Simulation summary

Task: estimate the DFT-LDA result for C6H11Cl3O2 in P2_1/c (at a pressure of 4 GPa).
Answer: calculated lowest direct band-gap energy E_dir 5.424 eV

Task: estimate the GW (G0W0 from HSE06) result for PbTi4O9 in C2.
Answer: calculated lowest direct band-gap energy E_dir 5.163 eV